Simulation summary

[PET-MAD-S 1.6 (machine-learned potential)] ZrMoN₂ in P6̄m2: bulk modulus B = 247 GPa
[PET-OMAD-S (machine-learned potential)] zinc-blende GaAs in F-43m: bulk modulus B = 64 GPa [experiment: bulk modulus 75.5 GPa (300 K, adiabatic)]
[SevenNet-l3i5 (machine-learned potential)] MgZnSi2O6 in P2/m, 2 + 2 superlattice: bulk modulus B = 157 GPa
[PET-OMat-S (machine-learned potential)] PtNiCu in P3m1: bulk modulus B = 192 GPa